1. clean (110) facet of W, reaction Mo(CO)6 → Mo(CO)5* + CO* at a full inhibitor layer of ethanethiol (bound by EtSH → C2H5S* + ½ H2; 6.1 per nm²), cell footprint 1.48 nm²: r2SCAN+rVV10 (remark: the inhibitors move aside, over an unknown barrier) Bader partial charge on the reacting W atom in the transition-state structure 0.24 e, Bader partial charge on the reacting Mo atom in the transition-state structure 1.42 e, Bader partial charge on the reacting C atom in the transition-state structure 0.81 e
2. bare tetragonal W2N(001), of the β-Mo2N type, reaction SiMe3(NMe2) → SiMe3* + NMe2* (SiMe3(NMe2) = (dimethylamino)trimethylsilane), 1.46 nm² cell: r2SCAN+rVV10 (remark: a structure isn't fully relaxed; the slab has a lower form) Bader partial charge on the reacting W atom in the transition-state structure 0.94 e, Bader partial charge on the reacting Si atom in the transition-state structure 2.59 e, Bader partial charge on the reacting N atom in the transition-state structure -1.39 e
3. bare WC(0001), ending in W, reaction Hf(NMe2)4 → C8H23HfN4* + H* (by C-H scission; Hf(NMe2)4 = tetrakis(dimethylamido)hafnium), 0.88 nm² cell: r2SCAN+rVV10 (remark: crowded by its periodic images) Bader partial charge on the reacting W atom in the transition-state structure 0.86 e, Bader partial charge on the reacting C atom in the transition-state structure 0.17 e, Bader partial charge on the reacting H atom in the transition-state structure -0.18 e
4. a-Al2O3 (7.2 OH/nm²), reaction O-H* + WF6 → O-WF5* + HF, cell footprint 1.11 nm²: r2SCAN+rVV10 (remark: one patch of a glass that a learned potential made; other bonds change too; the slab has a lower form) Bader partial charge on the reacting W atom in the transition-state structure 3.42 e, Bader partial charge on the reacting F atom in the transition-state structure -0.78 e
5. native oxide of tungsten, modeled as amorphous WO3 with 4.1 OH per nm², reaction MoO2Br2 → MoO2Br* + Br*, cell footprint 1.46 nm²: r2SCAN+rVV10 (remark: a structure isn't fully relaxed; one patch of a glass that a learned potential made; the saddle may be that of another motion) Bader partial charge on the reacting W atom in the transition-state structure 2.97 e, Bader partial charge on the reacting O atom in the transition-state structure -1.11 e, Bader partial charge on the reacting Mo atom in the transition-state structure 2.53 e, Bader partial charge on the reacting Br atom in the transition-state structure -0.49 e